Simulation summary

ωB97X-D3(BJ) predicts that gaseous Mo(CO)5(py)⁻ (doublet, anion of: pentacarbonyl(pyridine)molybdenum) has a Hirshfeld charge on Mo of 0.24 e, a lowest net charge of one carbonyl ligand from Hirshfeld population analysis of -0.25 e, a most positive Hirshfeld charge on a single CO ligand of -0.10 e, a Hirshfeld fragment charge, pyridine of -0.59 e, an unpaired spin population on molybdenum from Hirshfeld analysis of -0.01 and a Hirshfeld spin population per carbonyl ligand (minimum value) of 0.01.